DFT results

We ran DFT-r2SCAN on Au3PS4 in No. 215 and found that its cell volume per atom is 21.1 Å^3/atom.

When Ta2ZrSi6 in No. 21 is calculated with MS-B86bl, the cell volume per atom is 15.0 Å^3/atom.

When Y3NO3 in No. 166 is calculated with PET-OMAD-S (machine-learned potential), the cell volume per atom is 15.4 Å^3/atom.

When ScInSe2O6F2 in No. 6 is calculated with r2SCAN+D3(BJ)-ATM, the conduction-band effective mass is 1.63 m_0.